DFT results

compound  case  functional  remark  Arrhenius Ea of the reaction from the adsorbed state at 250 °C [eV]  lg(A/s⁻¹) for the forward reaction of the adsorbed reactant, T = 250 °C  log10 of the surface reaction rate constant relative to the adsorbed state, k in s⁻¹, T = 250 °C  log10 of the reverse rate constant in s⁻¹ at 250 °C  log10(r_fwd / s⁻¹) per site at 250 °C, reverse reaction neglected
methylated amorphous SiO₂ with 2.8 Si-CH₃/nm² and 1.4 OH/nm² (model of SiOCH)  reaction MeSH → SMe* + H* (by S-H scission, opening one of the surface's Si-O bonds; MeSH = methanethiol), 1.45 nm² supercell, gas pressure 10 Pa  transition-state theory on r2SCAN+rVV10  this method missed its lab check on sticking probabilities; one patch of a glass that a learned potential made; the slab may have a lower form  1.37  11.4  -1.8  3.0  -8.6